crystal & symmetry & system & functional & result \\
\hline
Ag (silver) & Fm-3m & substitutional Be impurity & r2SCAN & net Bader charge of beryllium 0.75 e; local magnetic moment on Be 0 μ_B; defect relaxation volume -7.1 Å^3; shortest Be-Ag interatomic distance 2.83 Å \\
NbSi2 & P6222 & Be migration by the vacancy mechanism, on Si's site, paired with a vacancy of Si & r2SCAN & Bader charge on Be in the most stable configuration 0.98 e; magnetic moment of the beryllium atom in the minimum-energy configuration 0 μ_B; relaxation volume in the lowest-energy state -2.9 Å^3; d_min(Be-Si) in the lowest-energy configuration 2.46 Å; d_min(Be-Nb) in the lowest-energy configuration 2.62 Å \\